Calculated properties

Crystal & System & Functional & Remark & Result \\
\hline
parallel bilayer of H-MoTe2 in AbA AbA stacking & biaxially strained by -4%, stacking written from the bottom layer up, anion sites capitalized & optB86b-vdW & not checked against measurements; sensitive to the choice of valence shells & total energy relative to the AbA BcB configuration 75.68 meV per unit cell; interlayer distance between facing atomic planes 4.173 Å \\
stack of two identically oriented WS2 monolayers with an interlayer registry halfway between AbA BcB and AbA CaC & biaxially strained by -4%, stacking written from the bottom layer up, anion sites capitalized & DFT-LDA & not checked against measurements & total energy relative to the AbA BcB configuration 14.52 meV per unit cell; interlayer distance between facing atomic planes 3.142 Å \\
a parallel bilayer of WSe2 with its upper layer shifted 1/6 of the cell's long diagonal from AbA AbA stacking & at -1% biaxial strain, sites lettered from the bottom, anions in capitals, AbA BcB is at 1/3 & r2SCAN+rVV10 & not checked against measurements & total energy relative to the AbA BcB configuration 41.40 meV per unit cell; interlayer distance between facing atomic planes 3.633 Å; change in electrostatic potential from the bottom vacuum to the top vacuum -7.4 mV \\
bilayer of MoSSe (Se-Mo-S from the bottom) on MoSe2 in AbA AbA stacking & sites labeled bottom to top, uppercase for anions and lowercase for cations, strained to the same lattice parameter & optB86b-vdW & not checked against measurements; sensitive to the choice of valence shells & total energy relative to the AbA BcB configuration 69.68 meV per unit cell; interlayer distance between facing atomic planes 3.798 Å \\
stack of two identically oriented MoS2 monolayers with an interlayer registry halfway between AbA BcB and AbA CaC & sites labeled bottom to top, uppercase for anions and lowercase for cations & rev-vdW-DF2 & not checked against measurements; sensitive to the choice of valence shells & total energy relative to the AbA BcB configuration 16.21 meV per unit cell; interlayer distance between facing atomic planes 3.136 Å \\
bilayer of H-WSTe (S-W-Te from the bottom) on MoSe2 in AbA AbA stacking & sites labeled bottom to top, uppercase for anions and lowercase for cations, strained to the same lattice parameter & r2SCAN+rVV10 & not checked against measurements & total energy relative to the AbA BcB configuration 79.34 meV per unit cell; interlayer distance between facing atomic planes 3.774 Å; change in electrostatic potential from the bottom vacuum to the top vacuum 1430.3 mV \\
stack of two identically oriented MoSe2 monolayers with an interlayer registry halfway between AbA BcB and AbA CaC & biaxially strained by +2%, stacking written from the bottom layer up, anion sites capitalized & r2SCAN+rVV10 & not checked against measurements & total energy relative to the AbA BcB configuration 16.60 meV per unit cell; interlayer distance between facing atomic planes 3.337 Å \\